Calculated properties

reaction Pt(CH3)2(cod)* → Pt(CH2)(CH3)(cod)* + H* on Pt(111), cod: 1,5-cyclooctadiene
functional: harmonic transition-state theory on rev-vdW-DF2
remark: this method missed its lab check on barriers; it probably has a faster way to split
lg(k_fwd/s⁻¹) at 200 °C: 5.7
lg(k_fwd/s⁻¹) at 300 °C: 7.0
lg(k_fwd/s⁻¹) at 400 °C: 7.9
log10 of the reaction probability per gas-surface collision at 300 °C: 0.0

O vacancy with added 2 H near the interface of amorphous Al2O3 on ZnO(11-20), 0.5 Å into the ZnO from interface 1
functional: HISS
remark: one site in one model; a metastable level in HSE06; the passivant doesn't stay bonded at the defect; the same calculation in HSE06 missed its lab check
energy of the +3/+2 transition level relative to the valence-band edge of ZnO: 1.11 eV

amorphous In-Ga-Zn oxide (In:Ga:Zn = 4:1:1), O atom (bonded to 3 In and 1 Ga at 1.88 to 2.47 Å), defect-free, quenched sample 5
functional: r²SCAN
remark: such values missed their lab check; a learned potential made the glass
¹⁷O quadrupole coupling constant (C_Q): 2.52 MHz
quadrupole asymmetry parameter η: 0.42

bare monoclinic HfO2(001), ordered monolayer of the sulfonic acid C10H5F17O3S (R-SO3H → RSO3* + H*, R = 1H,1H,2H,2H-perfluorodecyl, H* on a surface anion), 2.53 molecules per nm², 2 per cell
functional: rev-vdW-DF2
remark: this kind of calculation missed its lab check; includes a rearrangement of the surface
coating thickness t (highest atom of the surface before coating to highest atom of the monolayer, H ignored): 11.1 Å

amorphous In-Ga-Zn oxide (In:Ga:Zn = 3:2:1), O atom (bonded to 2 Ga and 1 Zn; 1.86 Å from the defect) at interstitial H (charge +1; as a hydroxyl; nearest metals Zn at 2.4 Å, In at 2.5 Å, Zn at 2.5 Å, Ga at 2.6 Å and Zn at 2.7 Å)
functional: HSE06 on r2SCAN geometries
remark: such values missed their lab check; a learned potential made the glass
¹⁷O quadrupole coupling constant (C_Q): 4.36 MHz

a-In-Ga-O (cation ratio In:Ga = 1:5), O atom (neighbours Ga at 1.88 Å (which has 4 O), Ga at 1.90 Å (5 O), Ga at 1.91 Å (5 O)), defect-free, quenched sample 8, 1 eV broadening, energy scale calibrated to ZnO's measured peak
functional: r2SCAN with a full core hole
remark: such values missed their lab check; a learned potential made the glass
X-ray absorption onset E_onset at the O K edge (0.25 Mb criterion): 533.11 eV
O K-edge XAS centroid (528–548 eV): 538.39 eV
O K-edge XAS peak position (1st of 3 peaks): 535.4 eV
O K-edge XAS peak position (peak 2 of 3): 538.9 eV
O K-edge absorption peak energy (3rd of 3 peaks): 541.1 eV

(101)-oriented alpha-cristobalite SiO2 with 4.9 Q3 Si-OH surface sites per nm², band of the bend of OH bonded to Hf (one mode per cell) at the reacting site before the step Hf-O-H* + SiMe3(NMe2) → Hf-O-SiMe3* + HNMe2 (earlier: HfCl4 binds at O-H and loses Cl as HCl, then H2O replaces the grafted group's Cl with OH, releasing HCl (three times)), 1.6 nm² cell
functional: PBEsol
remark: such values missed their lab check in r2SCAN+rVV10; less sure, as it couples to atoms that were held
harmonic vibrational frequency: 748 cm^-1

one Ir-for-Si substitution 0.4 Å deep in TaSi2(10-12) with Si termination
functional: BEEF-vdW on rescaled rev-vdW-DF2 geometries
remark: the same calculation in rev-vdW-DF2 missed its lab check on pure metals
Ir_Si defect formation energy with chemical potentials from solid Ir and solid Si: 0.83 eV
segregation energy relative to the equivalent site 4.2 Å below the surface (negative if this site is favored): -0.43 eV